When monoclinic BaZnCoF6 [C2/c, no. 15] is calculated with r2SCAN+U, the EFG tensor eigenvalue Vzz for Ba is -6.03 ×10²¹ V/m², the η of the EFG at Ba is 0.03, the unsigned quadrupole coupling constant (QCC) of Ba is 34.4 MHz, the highest ν_NQR(Ba) is 17.2 MHz, the EFG tensor eigenvalue Vzz for Zn is -0.35 ×10²¹ V/m² and the η of the EFG at Zn is 0.58.